DFT results

Task: estimate the rev-vdW-DF2 result for adsorbed CH$_3$N(CH$_3$)CH$_2$C(CH$_3$)O on θ-CuAl$_2$(101) with mixed Al/Cu termination (remark: this method missed its lab check).
Answer: adsorption energy (negative if bound) -2.09 eV and formation energy (against CH4(g), H2O(g), NH3(g) and H2(g)) 3.34 eV

Task: estimate the r²SCAN result for Si at the Y position neighboring interstitial H in cubic Y$_2$O$_3$ (Ia$\bar{3}$) (charge +2, C1 symmetry, local vibrational mode: the highest of 7, mainly a stretch of O-H).
Answer: share of the mode's kinetic energy (on the defect's H) 0.94, share of the mode's kinetic energy (on an O 0.99 Å from the defect's H) 0.06 and angle of the motion from a ⟨111⟩ direction (for the defect's H) 12 degrees

Task: estimate the one-shot HSE06 on r²SCAN+rVV10 orbitals and geometries result for a free-standing (111) film of 6 cation layers cut from monoclinic (P21/c) HfO2 (bare, doped with 2 Gd for Hf and 1 O vacancy per 49 Å² cell, dopants in the outermost cation layer) (remark: not checked against measurements; the k-mesh can miss a band edge; 4f levels left out).
Answer: ionisation energy (face near the dopants) 7.37 eV, ionisation energy (far face) 7.69 eV, electron affinity (face near the dopants) 1.87 eV, electron affinity (far face) 2.19 eV and calculated band gap (counting any surface states) 5.50 eV

Q: What does r²SCAN give for an In atom (bonded to 6 O at 2.18 to 2.29 Å) in In$_2$O$_3$ in the amorphous phase (defect-free, melt-quenched sample 5) (remark: such values missed their lab check, which had only other elements; a learned potential made the glass)?
A: The quadrupole coupling C_Q of ¹¹⁵In is 174 MHz and the field-gradient asymmetry η is 0.55.

Q: What does r²SCAN+rVV10 give for the reaction O-H* + SiHMe3 → O-SiMe3* + H2 (first ligand exchange) on hydroxylated α-Al$_2$O$_3$(0001) with 15.3 bridging OH per nm² (computational cell spanning 1.37 nm^2)?
A: The highest occupied level of the slab (before the step, relative to vacuum) is -5.57 eV, the lowest unoccupied level of the slab (before the step, relative to vacuum) is -0.60 eV and the change in the cell's outward dipole (at the transition state, from the surface before the step) is -0.56 e Å.

Q: What does r²SCAN give for Y at the Hf position neighboring a missing O atom in m-HfO$_2$ (O site type: 3 × Hf at mean 2.08 Å, spin polarization 0 μB at q = +1 and 1 μB at q = 0, metastable minimum used for q = 0)?
A: The mass-weighted displacement ΔQ between the charge states (+1/0) is 3.38 amu^½ Å and the largest displacement of an atom between the charge states (+1/0) is 0.26 Å.

Q: What does r²SCAN give for an O atom (bonded to 3 In and 1 Ga; 3.59 Å from the defect) at an O vacancy (charge +2; the missing O was bonded to 4 In; nearest metals In at 2.2 Å, In at 2.3 Å, In at 2.3 Å, In at 2.5 Å and In at 3.6 Å) in amorphous oxide of In and Ga in the atomic ratio 2:1 (remark: not checked against measurements; a learned potential made the glass; without the cell's charged background, about 0.2 eV higher per unit of positive charge; with the core hole its sign may differ)?
A: The initial-state O 1s binding-energy shift (relative to its element's mean in the defect-free film) is 0.46 eV and the initial-state O 1s binding-energy shift (relative to the same atom without the defect) is 0.17 eV.

Task: estimate the r²SCAN on HSE06 geometries result for Hf at the Al position neighboring Ti at the Al position in w-AlN (charge -1, spin 3/2, about C1 symmetry, nucleus: N with 4 Al at 1.87 to 1.92 Å, 3.53 Å from the atom with the most spin) (remark: the ground state is unsure; in a test radical the isotropic part was over 25% off the all-electron value).
Answer: isotropic ¹⁴N hyperfine coupling a 5.62 MHz and axial ¹⁴N hyperfine coupling b (A∥ = a + 2b) 0.52 MHz